Computed values

Task: estimate the DFT-r2SCAN result for Al2Ga2As3Sb (Amm2, no. 38).
Answer: volume 24 Å³ per atom

Task: estimate the DFT-PBEsol result for Ag2ScF5 (Immm, no. 71).
Answer: static dielectric constant 11

Task: estimate the DFT-PBEsol result for GeSi4 (R-3m, no. 166).
Answer: lowest Γ-point phonon frequency excluding acoustic modes (imaginary reported as negative) 61.36 cm^-1, direction-averaged lattice contribution to the thermal conductivity at 300 K 57.91 W m⁻¹ K⁻¹, lattice thermal conductivity perpendicular to the c axis at 300 K 67.11 W m⁻¹ K⁻¹, κL along the c axis at 300 K 39.50 W m⁻¹ K⁻¹ and mean κ_lat of the monoisotopic crystal at T = 300 K 64.67 W m⁻¹ K⁻¹
Experimentally, Si0.8Ge0.2 (alloy, Fd-3m) has a thermal conductivity of 9 W/(m K) (298 K, bulk alloy, approximate).

Q: What does r²SCAN+rVV10 give for Bi4SeTe5 (R-3m, no. 166)?
A: The volume is 34 Å³ per atom.

Task: estimate the DFT-PBEsol result for Y2O2Te (I4/mmm) (at 5 GPa).
Answer: calculated band gap Eg 1.1 eV

Task: estimate the r²SCAN+rVV10 result for Co4MnFe3 (Im-3m, no. 229) (remark: doubtful).
Answer: formation energy referenced to the Pm-3m phases of CoFe and CoMn -33.64 meV atom⁻¹

Q: What does DFT-HSE06 give for HfTiGe2O8 (Pmmm, no. 47)?
A: The calculated direct band gap is 2.933 eV.

Task: estimate the TASK result for Cs2SiH6 (Fm-3m).
Answer: reciprocal of the direction-averaged inverse hole effective mass 2.444 m_0